DFT results

Within PBEsol on r2SCAN geometries, an extra Rh atom in silicon-rich hydrogenated amorphous silicon nitride (SiN:H) with 13% H (charge -1, Fermi level at mid-gap, mean over cells' lowest sites) (remark: not checked against measurements; the glass is a bond-switching model) is found to have a heat of solution relative to bulk Rh of 0.36 eV and a solution energy referenced to the isolated Rh atom of -6.31 eV.
Within PBEsol + non-self-consistent spin-orbit coupling on rescaled r2SCAN geometries, a freestanding 0.73 nm (100) film of AlPt (No. 198) (6 atomic layers, both faces Al/Pt-terminated and cut 0.92 Å above the next Al/Pt layer, with 4.2 Cl atoms/nm² adsorbed in an ordered layer on the top face, 300 K, current along the more conductive in-plane <100> axis) (remark: not checked against measurements) is found to have a width-normalised Sharvin conductance G_Sh/W of 3.43 G₀/nm, a ballistic Landauer conductance per cross-sectional area G/A of 0.364 ×10¹⁵ S/m², a per-area ballistic conductance ratio (G/A)/(G/A)_bulk of 1.84, a σ/σ_bulk in the constant relaxation time approximation with τ = τ_bulk of 1.76 and a ballistic conductance relative to the clean film along the same crystal direction of 0.837.
Within DFT (r2SCAN), an isolated [001] wire in vacuum, 0.98 nm in diameter, of ditantalum silicide (Ta₂Si) (No. 140) (24 atoms per repeat, as Ta16Si8) (remark: this method missed its lab check on elements' work functions; partly reconstructed from the ideal cut; magnetic here, unlike the bulk, perhaps spuriously) is found to have a WF of 3.86 eV.
V_O near the Al₂O₃/InP(001) interface (In-terminated InP) (0.1 Å into the amorphous Al2O3 from interface 1, the upper cation-terminated (001) face of InP against Al2O3, at a site bonded to 1 Al + 2 In) was studied in DFT (r2SCAN) (remark: one site in one model; a metastable level in HSE06; includes a wider rearrangement of the stack; not converged with the cell's size; the same calculation in HSE06 missed its lab check), where its (+1/0) charge transition level above the VBM of InP equals 0.01 eV.
subsurface B interstitial at the Si-terminated (112) surface of tetragonal WSi₂ (1.2 B atoms/nm², most stable site 2.15 to 4.3 Å deep) was studied in RPBE on rescaled rev-vdW-DF2 geometries (remark: the same calculation in rev-vdW-DF2 missed its lab check on pure metals; reference state: metastable, as a structure with a displaced host atom lies lower), where its relative energy (on-surface boron taken as zero) equals -0.27 eV.
A molybdenum interstitial defect in silicon carbodiimide nitride (Si₂CN₄) (No. 41) was studied in hybrid DFT (HSE06) (remark: a lower state may be missing; less sure for a partly filled d or f shell; the host's gap may be too narrow; this method missed its lab check), where its (3+/2+) level relative to the valence band maximum equals 0.90 eV, its (3+/2+) level's depth below the conduction band minimum equals 4.88 eV, its (2+/+) level relative to the valence band maximum equals 1.45 eV, its (2+/+) level's depth below the conduction band minimum equals 4.33 eV, its (+/0) level relative to the valence band maximum equals 2.20 eV and its (+/0) level's depth below the conduction band minimum equals 3.58 eV.
Within hybrid DFT (HSE06), B on C's site next to Si on C's site in C (Fd-3m) (charge 0, spin 1/2, about C3v symmetry, nucleus: Si with 3 C at 1.73 Å and 1 B at 1.83 Å, part of the defect, 1.83 Å from the atom with the most spin) (remark: the isotropic part lacks core polarization) is found to have a smallest-magnitude principal value of the ²⁹Si hyperfine tensor of -97.2 MHz, a median-magnitude eigenvalue of A(²⁹Si) of -97.2 MHz and a ²⁹Si HF tensor principal value A_ii (largest in magnitude) of -245 MHz.
Within DD-RSH-CAM, Co on Si's site in Si2ON2 (Cmc21) (remark: less sure for a partly filled d or f shell; a charge may not be stable; the carriers may be the host's own; the host's gap may be too wide; this method missed its lab check) is found to have a (2-/4-) level's depth below the conduction band minimum of 0.07 eV.